First-principles data

SrLaPSe (space group R3m) by r²SCAN (remark: without LO-TO splitting) => highest Γ-point phonon frequency 245 cm⁻¹
Pt3TeS2Se3 (space group Cm) by rev-vdW-DF2 => calculated electronic band gap 0.0 eV
Mg3ZnSe4 (space group R-3m) by HSE06 => calculated smallest direct gap 2.216 eV
MgAuCuGa (space group F-43m) by PBEsol => bulk modulus B0 106 GPa
VGeO4 (space group I-4) by LDA => magnetization M 0.2 Bohr magnetons per atom
hexagonal sodium antimonide (space group P6_3/mmc), external pressure of 2 GPa by EV93 => calculated smallest direct gap 1.025 eV [observed: Na3Sb (hexagonal, Na3As type, P63/mmc): band gap 1.1 eV (n-type)]
PdFeOTe (space group P4/nmm) by PBEsol => enthalpy of formation -0.5 eV/atom
ScPt2Cd (space group I-4m2), keeping the ScPt2In lattice by PBEsol => e-ph resistivity at room temperature (I ∥ ab) 10.54 μΩ-cm, phonon contribution to the c-axis resistivity at room temperature 11.80 μΩ-cm, electron-phonon mass enhancement parameter λ 0.195, average distance an electron travels between collisions at room temperature 15.60 nm